DFT results

crystal & space group & system & functional & remark & result \\
\hline
Co-Al compound CoAl & Pm$\bar{3}$m & compression ∥ [110], all other σ$_{ij}$ = 0 & RPBE & - & σ$_{true}$ (compression positive) at compressive strain ε = 12% 25.0 GPa; σ$_{true}$ (compression positive) at compressive strain ε = 13% 24.9 GPa; σ$_{true}$ (compression positive) at compressive strain ε = 14% 24.1 GPa \\
RuSi (ruthenium silicide) & Pm$\bar{3}$m & compression ∥ [111], all other σ$_{ij}$ = 0 & r²SCAN & past the first instability in r2SCAN & σ$_{true}$ (compression positive) at compressive strain ε = 12% 75.8 GPa; σ$_{true}$ (compression positive) at compressive strain ε = 14% 102.1 GPa; σ$_{true}$ (compression positive) at compressive strain ε = 16% 133.1 GPa; σ$_{true}$ (compression positive) at compressive strain ε = 18% 169.1 GPa; σ$_{true}$ (compression positive) at compressive strain ε = 20% 210.0 GPa; σ$_{true}$ (compression positive) at compressive strain ε = 22% 254.2 GPa \\